DFT results

Compound; Symmetry; System; Theory; Remark; Isotropic ³¹P hyperfine coupling constant [MHz]; b(³¹P) (A∥ = a + 2b) [MHz]
cubic GaP; -; Pt replacing Ga, charge -2, spin 1/2, about Cs symmetry, nucleus: P with 4 Ga at 2.35 to 2.38 Å, 5.88 Å from the atom with the most spin; PBEsol on HSE06 geometries; "the isotropic part lacks core polarization; in a test radical the isotropic part was over 25% off the all-electron value"; 38.8; 3.84
4H-SiC; P63mc; P on C's site next to vanadium (V, which isn't a vacancy) on Si's site, 4H polytype, charge 0, spin 1, on the quasi-cubic site of C and the quasi-cubic site of Si, about C3v symmetry, nucleus: P with 3 Si at 2.15 to 2.16 Å and 1 V at 2.28 Å, part of the defect, 2.28 Å from the atom with the most spin; hybrid DFT (HSE06); the isotropic part lacks core polarization; -73.6; -0.54
zinc-blende InP; -; S replacing P paired with a missing P atom, charge +1, spin 1/2, about C1 symmetry, nucleus: P with 4 In at 2.54 to 2.56 Å, 2.56 Å from the atom with the most spin; r²SCAN on HSE06 geometries; "this charge is never the stable one; the isotropic part lacks core polarization"; 141; 24.0
sinoite (Si2N2O); -; P replacing Si paired with P replacing Si, charge -1, spin 1/2, about C1 symmetry, nucleus: P with 1 O at 1.62 Å and 1 N at 1.73 Å, part of the defect and with the most spin; PBEsol on HSE06 geometries; "this charge is never the stable one; the isotropic part lacks core polarization; in a test radical the isotropic part was over 25% off the all-electron value"; 150; 273